Computed values

## Ba<sub>2</sub>SnTe<sub>5</sub> (Pnma)
HSE06 results
remark: or more
largest eigenvalue of the HSE06 hole effective mass tensor: 50 m_e

## TaPt6Zn (Fm-3m)
r²SCAN results
volume per atom: 15.2 Å³ per atom

## ScPd (Pm-3m)
r²SCAN results
density: 7.03 g/cc
signed distance to the hull of all other phases (positive above): -67 meV/atom
atomisation energy per atom: 4.97 eV atom⁻¹
total DOS at the Fermi energy: 0.60 per eV per atom

## sulvanite-type Cu<sub>3</sub>TaS<sub>4</sub>
r²SCAN+rVV10 results
compression modulus: 46 GPa